Simulation summary

| crystal | space group | case | functional | result |
|---|---|---|---|---|
| Bi3SbS2Te4 | Cm | neutral Te-on-Bi antisite (site 1 of 3), 30-atom cell | rev-vdW-DF2 | calculated widest gap near the Fermi level 0.210 eV; calculated gap between filled and empty levels 0.000 eV |
| (010)-oriented GeO$_{4}$Sn surface | Cmmm | 6.6 Å film | hybrid DFT (HSE06) | ionization energy 8.90 eV |
| (110)-oriented AgBiO$_{2}$ surface | Pmc2$_{1}$ | 3.5 Å film | DFT (PBE) | electron affinity 2.09 eV |
| S$_{5}$SeTh$_{2}$ | Pm | atomically thin sheet, 2 layers | HSEsol | calculated band gap 2.57 eV |